First-principles data

formula	system	method	computed HOMO–LUMO gap of the thin slab before the step, including surface states [eV]	slab HOMO energy vs. vacuum before the reaction step [eV]	lowest unoccupied level of the slab relative to the vacuum level before reaction [eV]	computed HOMO–LUMO gap of the thin slab at the transition state, including surface states [eV]	computed electronic gap of the thin product slab (surface states included, no gas-phase products present) [eV]	E_HOMO − E_vac of the slab (after the step, any gaseous product desorbed) [eV]
hydroxylated (101) face of α-cristobalite (SiO₂) bearing 4.9 Q³ silanols per nm²	etch step (*O)3Si(SH) + HF(g) + H2O(g) → (*O)3SiF + H2O(g) + H2S(g) (HF replacing SH, with H2O as the proton's relay), 1.63 nm² surface cell	HSE06-D3(BJ)//r2SCAN+rVV10	6.45	-7.90	-1.45	6.66	7.57	-8.91